Calculated properties

## tetragonal beryllium cadmium tin arsenide (BeCdSn2As4) (space group I-4), (100)-oriented surface, film thickness 14.5 Å
r²SCAN+rVV10 results
remark: doubtful: it includes the strain energy of another functional's geometry
surface energy: 0.92 J/m2

## BeCdO2 (space group I-42d), (110) surface, 9.8 Å film
DFT-HSE06 results
surface energy: 0.90 J/m2

## rhombohedral calcium copper silicide (CaCu2Si) (space group R-3m), (10-10)-oriented surface, film thickness 7.1 Å
SCAN+rVV10 results
remark: doubtful: it includes the strain energy of another functional's geometry
surface energy: 1.52 J/m2

## orthorhombic palladium telluride (Pd3Te2) (space group Ibam), (010)-oriented surface, film thickness 5.5 Å
PET-OMat-S (machine-learned potential) results
surface energy: 0.33 J/m2

## tetragonal titanium niobium antimonide (TiNbSb) (space group P4/nmm), (001)-oriented surface, film thickness 17.6 Å
DFT-HSE06 results
remark: doubtful: it includes the strain energy of another functional's geometry
surface energy: 2.89 J/m2

## tetragonal yttrium hafnium nitride (Y4HfN5) (space group I4/m), (110)-oriented surface, film thickness 10.7 Å
DFT-r2SCAN results
surface energy: 1.86 J/m2

## (110) tetragonal intermetallic Au3Ag2 surface (space group I4/mmm), film thickness 8.1 Å
DFT (LDA) results
remark: doubtful: it includes the strain energy of another functional's geometry
surface energy: 1.35 J/m2

## (100) orthorhombic intermetallic PtZn3 surface (space group Pmmn), film thickness 4.4 Å
OFR2 results
remark: doubtful: it includes the strain energy of another functional's geometry
surface energy: 1.11 J/m2

## (010) orthorhombic intermetallic AgCu5 surface (space group Cmmm), film thickness 21.9 Å
BEEF-vdW results
remark: doubtful: it includes the strain energy of another functional's geometry
surface energy: 1.43 J/m2

## (100) orthorhombic ordered Si1.5Ge0.5C surface (space group Pmn21), film thickness 4.7 Å
PET-MAD-S 1.6 (machine-learned potential) results
surface energy: 1.97 J/m2

## monoclinic silver bismuth telluride (Ag5BiTe6) (space group C2/m), (010)-oriented surface, film thickness 6.2 Å
MACE-MPA-0 (machine-learned potential) results
surface energy: 0.34 J/m2

## (010) orthorhombic WSi2C3 surface (space group Imm2), film thickness 19.1 Å
HISS results
remark: doubtful: it includes the strain energy of another functional's geometry
surface energy: 1.31 J/m2

## PrAu2Si2 (space group I4/mmm), (100) surface, 4.2 Å film
MACE-MPA-0 (machine-learned potential) results
surface energy: 0.95 J/m2

## monoclinic calcium platinum silicide (CaPtSi) (space group P21/c), (010)-oriented surface, film thickness 8.6 Å
MS1 results
remark: doubtful: it includes the strain energy of another functional's geometry
surface energy: 1.11 J/m2

## (10-11) trigonal Ba2SeH2 surface (space group P-3m1), film thickness 10.4 Å
DFT-HSE06 results
surface energy: 0.64 J/m2

## (001) monoclinic AgBS2 surface (space group C2/c), film thickness 6.9 Å
DFT (LDA) results
remark: doubtful: it includes the strain energy of another functional's geometry
surface energy: 0.52 J/m2

## (100) tetragonal KMoPO5Cl surface (space group P4/nmm), film thickness 6.4 Å
r²SCAN+SOC results
remark: doubtful: it includes the strain energy of another functional's geometry
surface energy: 0.21 J/m2

## Mo3Cr (space group P4/mmm), (110) surface, 8.7 Å film
DFT-r2SCAN results
surface energy: 3.02 J/m2

## orthorhombic hafnium tantalum germanide (Hf2TaGe6) (space group C222), (001)-oriented surface, film thickness 13.8 Å
DFT-r2SCAN results
surface energy: 1.69 J/m2

## Sc4PtNi2Au (space group R-3m), (11-20) surface, 9.1 Å film
DFT-HSE06 results
remark: doubtful: it includes the strain energy of another functional's geometry
surface energy: 1.27 J/m2

## (11-20) hexagonal YTlSeTe surface (space group P-6m2), film thickness 10.5 Å
mBEEF results
remark: doubtful: it includes the strain energy of another functional's geometry
surface energy: 0.43 J/m2

## tetragonal potassium gold telluride (KAuTe2) (space group P4/mbm), (100)-oriented surface, film thickness 16.1 Å
revTPSS results
remark: doubtful: it includes the strain energy of another functional's geometry
surface energy: 0.12 J/m2

## Pd8As2P (space group C2/m), (100) surface, 13.5 Å film
DFT-HSE06 results
remark: doubtful: it includes the strain energy of another functional's geometry
surface energy: 1.21 J/m2

## Mg3Zn2In (space group P4/mmm), (110) surface, 6.9 Å film
DFT-PBEsol results
remark: doubtful: the cells may differ in a second way, such as a distortion that only some of them made, so their differences needn't come from the stated change
surface energy: 0.77 J/m2

## In3NAsSb (space group Cm), (010) surface, 8.2 Å film
MS-PBEl results
remark: doubtful: it includes the strain energy of another functional's geometry
surface energy: 0.34 J/m2

## (11-20) rhombohedral ordered Ga0.5Al0.5As0.5Sb0.5 surface (space group R3m), film thickness 8.4 Å
r²SCAN+D4 results
surface energy: 0.71 J/m2

## tetragonal rhodium zinc silicide (Rh5Zn4Si) (space group P4/mmm), (101)-oriented surface, film thickness 11.6 Å
optB86b-vdW results
remark: doubtful: it includes the strain energy of another functional's geometry
surface energy: 2.34 J/m2

## (010) monoclinic ordered Cd0.8Hg0.2S0.8Se0.2 surface (space group Cm), film thickness 4.2 Å
DFT-HSE06 results
surface energy: 0.27 J/m2

## (110) monoclinic Ir2O2F3 surface (space group C2/c), film thickness 8.7 Å
DFT-r2SCAN results
surface energy: 1.73 J/m2

## tetragonal yttrium gallium oxide (Y4Ga2O) (space group I4/mmm), (100)-oriented surface, film thickness 11.2 Å
DFT-PBEsol results
surface energy: 1.17 J/m2

## Ca2CdSb2 (space group Pnma), (001) surface, 8.7 Å film
SevenNet-l3i5+D3(BJ) (machine-learned potential) results
surface energy: 0.69 J/m2

## (101) tetragonal intermetallic Ti5Rh4Pt surface (space group P4/mmm), film thickness 5.7 Å
r²SCAN+SOC results
remark: doubtful: it includes the strain energy of another functional's geometry
surface energy: 2.29 J/m2